Simulation summary

MgBeSi₂P₄ [I4̄] / LDA (remark: doubtful: it includes the strain energy of another functional's geometry) / E_f: -0.36 eV/atom
Ag₃Sn₅ [Pmmm] / r2SCAN+SOC / E_f: 0.20 eV/atom